First-principles data

r²SCAN run on B4InSb5 (Cm, #8), neutral Sb vacancy (next to 3 B), calculated in a cell of 30 atoms finished: mean density of states in a window of roughly ±0.4 eV centred on E_F = 0.142 states/eV per atom
TASK run on LiN2V (I-42d, #122), Ti incorporated on the vanadium sublattice, 1-in-10 replacement finished: total spin magnetic moment of the cell = 1 μ_B, maximum local spin moment = 0.063 μ_B
r²SCAN run on ordered Hf1.5Zr0.5N (C2/m, #12) finished: length of lattice vector a = 11.81 Å, length of lattice vector b = 3.243 Å, c-axis lattice parameter = 11.22 Å
MACE-MPA-0+D3(BJ) (machine-learned potential) run on Be2LiNaP2 (P-3m1, #164) finished: elastic tensor component C44 = 33.83 GPa, Poisson's ratio (Hill) = 0.229, isotropic aggregate V_P = 8.295 km s⁻¹, transverse sound velocity v_t of the polycrystalline aggregate = 4.917 km s⁻¹, Debye temperature from elastic constants = 662.7 K
LDA run on Al3As5Ga3P (Pm, #6), neutral Al interstitial, 24-atom simulation cell, with respect to the elemental phases (remark: doubtful: it includes the strain energy of another functional's geometry) finished: energy of formation = 2.15 eV
rVV10 run on beta-indium monoselenide (P6_3/mmc, #194), Nb incorporated on the In sublattice, 1-in-16 replacement (remark: doubtful: the moment doesn't fit the electron count, so bands are partly filled on this k-mesh) finished: total spin magnetic moment of the cell = 1.778 μ_B, maximum local spin moment = 1.012 μ_B
PBEsol run on Pb5Sn3SeTe7 (Cm), neutral Pb vacancy (site 2 of 5), 48-atom cell, from the pure elements finished: energy of formation = 1.55 eV
PBEsol run on austenite (iron), Co on a lattice site, doped with 6.25% cobalt (remark: doubtful) finished: mean density of states in a window of roughly ±0.4 eV centred on E_F = 1.449 states/eV per atom, spin polarization P close to the Fermi level = 0.27 %, total spin magnetic moment of the cell = 6.762 μ_B, maximum local spin moment = 1.661 μ_B